First-principles data

Within r²SCAN ΔSCF on r²SCAN+rVV10 geometries, a C atom (in C3H7Cl2Si; bonded to 3 H and C) of the adsorbed product of the step O-H* + Si(nPr)Cl3 → O-Si(nPr)Cl2* + HCl on α-cristobalite SiO2(101) slab with single (Q3) silanols at a coverage of 4.9 nm⁻² (coverage 0.61 per nm²) (remark: not checked against measurements; the product may have lower forms) is found to have a core-level C 1s binding-energy shift (relative to C bonded to 3 H and C in gaseous Si(nPr)Cl3) of -0.64 eV, an initial-state part of the C 1s shift (relative to C bonded to 3 H and C in gaseous Si(nPr)Cl3) of 0.04 eV and a final-state (screening) part of the C 1s shift (relative to C bonded to 3 H and C in gaseous Si(nPr)Cl3) of -0.68 eV.